Computed values

## SrCuSF (#129), Cl replacing S, growth conditions giving the lowest defect formation energy
r2SCAN with HSE06 band edges results
formation energy with Fermi level at valence band top (charge +1): 0.45 eV
formation energy with Fermi level at valence band top (charge 0): 3.03 eV
formation energy with Fermi level at valence band top (charge -1): 4.91 eV

## Ag3BiCd2O6 (C2/m), interstitial H, in equilibrium with the phases into which the crystal would decompose
r2SCAN with HSE06 band edges results
remark: further charges may be stable
formation energy with Fermi level at valence band top (charge +1): -0.04 eV

## zinc-blende GaP (F-43m), O on P's site next to interstitial H
HSE06 results
metastable transition level above valence band (+2/+1): 0.79 eV
metastable transition level below conduction band (+2/+1): 1.45 eV
metastable transition level above valence band (+1/0): 0.39 eV
metastable transition level below conduction band (+1/0): 1.84 eV

## ferroelectric orthorhombic HfO2, defect pair of Ti replacing Hf and Sc replacing Hf
HSE06 results
remark: the host may rearrange around Sc_Hf–Ti_Hf(+1); the host may rearrange around Sc_Hf–Ti_Hf(+2)
transition level above valence band (+2/+1): 0.39 eV
transition level below conduction band (+2/+1): 5.70 eV

## monoclinic Ga2O3, defect pair of Sn replacing Ga and C replacing O
HSE06 results
remark: shallow levels aren't counted
lowest stable charge: -1 e

## HfTi3O8 (#2), (01-1) slab, outermost layer TiO, subsurface a half layer of O and 2 O, from the bulk band edges
r²SCAN results
electron affinity: 4.8 eV

## MgAs2 (#98), (110) slab, outermost layer a half layer of Mg, subsurface 2 As
r²SCAN results
mean surface energy: 0.62 J/m²
mean tensile surface stress averaged over directions: -0.4 N/m

## Sr3Ga2O6 (#139), vacant O site, Wyckoff position 8g (0, 0.5, 0.08), chemical potential limit giving the lowest defect formation energy
r2SCAN with HSE06 band edges results
formation energy with Fermi level at valence band top (charge +2): -4.16 eV
formation energy with Fermi level at valence band top (charge 0): 0.83 eV

## rock-salt PbSe (Fm-3m), (210) surface, ending in PbSe over PbSe, from the bulk band edges
r2SCAN+rVV10 results
ionization energy: 4.5 eV

## BaCu2Sb2 (#139), (101) slab, outermost layer a half layer of Ba, subsurface Cu, Sb and Cu
r²SCAN results
tensile surface stress averaged over directions: 1.5 N/m

## LaSb0.756P0.244 (#225), statistically disordered mixed crystal
r2SCAN+rVV10 results
mean nearest neighbour distances (La–Sb): 3.24 Å
mean nearest neighbour distances (La–P): 3.11 Å

## Li13Sn5 (P-3m1), (10-11) surface, ending in half a plane of Sn over Li, Li, Li, Li, Sn, Li, Li and Sn
r²SCAN results
outer atoms move out from slab middle (Sn): -0.29 Å